{"compound": "SrTiO3 in non-crystalline form", "system": "reaction Ti-O + NH3 → Ti-NH2 + H-O of one molecule with one Ti-O bond, at one 1.92 Å bond picked as typical, with the attacked Ti bonded to 5 O, and the leaving O to 3 Ti and 2 Sr at angles of 84°, 92°, 102° and 114° to the bond, with the molecule beside it, before it reacts", "method": "r²SCAN+rVV10", "remark": "a learned potential made the glass; other bonds change too", "Bader charge of the attacked Ti [e]": 2.20, "Bader charge of the leaving O [e]": -1.23, "Bader charge of the molecule's N [e]": -1.46, "Bader charge of the transferred H [e]": 0.42}